With PBEsol on HSE06 geometries, we obtain for Ti on Y's site in cubic Y2O3 (space group Ia-3) (charge +2, spin 1/2, on the Y site with 6 O at a mean 2.28 Å, about C1 symmetry) a combined contribution of all oxygen atoms to the net spin magnetisation of 1.04 electrons, a combined contribution of all titanium atoms to the net spin magnetisation of -0.01 electrons and a combined contribution of all yttrium atoms to the net spin magnetisation of -0.02 electrons.